crystal & space group & functional & result \\
\hline
PBr$_{5}$ & Pbcm, orthorhombic & HSE06+D3 & calculated band gap 2.94 eV \\
CaGa$_{4}$ (110) surface & C2/m, monoclinic & r2SCAN meta-GGA & work function 3.30 eV \\